compound	space group	case	functional	remark	magnetization M [Bohr magnetons per atom]
cerium copper oxide Ce₂CuO₄	Cmce	-	DFT-PBEsol	-	0.2
dinickel orthosilicate spinel	-	-	LMBJ	-	0.6
VSeTe	P3m1	-	MS2	-	0.4
TiAg₃ intermetallic	P6₃/mmc	biaxial ε∥ = +2%, (0001) plane	r2SCAN-L	-	0.4
MnFe₂Co₃ intermetallic	P4/mmm	biaxial ε∥ = -1.2%, (110) plane	DFT (LDA)	-	2.3
BaCoIn₃ intermetallic	Pm-3m	using the BaRuIn₃ cell parameters	AM05	doubtful	0.0
Ni3In	P63/mmc	+1.5% biaxial strain in the (11-20) plane	DFT-PBEsol	-	0.1
CsNaMoCl6	P312	+2.4% biaxial strain in the (0001) plane, other dimensions held	DFT (LDA)	-	0.2